{"compound": "Cs3Li2GeAs3", "space_group": "R32", "method": "r2SCAN+rVV10", "calculated energy gap [eV]": 1.01}
{"compound": "NaZn2GaTe4", "space_group": "I-42m", "method": "r2SCAN+rVV10", "volume [A^3/atom]": 30.7}
{"compound": "LaRhGe", "space_group": "I41md", "method": "PBEsol, harmonic", "lowest zone-centre optic phonon wavenumber calculated with PBEsol (negative when imaginary) [cm-1]": 28, "PBEsol wavenumber of the highest mode at q = 0 with no LO-TO correction [cm-1]": 262, "lowest cell-doubling zone-boundary phonon frequency from PBEsol (imaginary frequencies given as negative) [cm-1]": 22, "largest imaginary phonon frequency from PBEsol (shown as negative, 0 if none) [cm-1]": 0, "highest phonon frequency calculated with PBEsol [cm-1]": 263, "⟨ωph⟩ from PBEsol [cm-1]": 123}
{"compound": "ZnBe4S5", "space_group": "Imm2", "method": "HSE06", "calculated minimum vertical gap between the valence and conduction bands [eV]": 3.84, "crystallographic density Dx [g/cm^3]": 2.84, "decomposition energy (negative if stable) [meV per atom]": 23}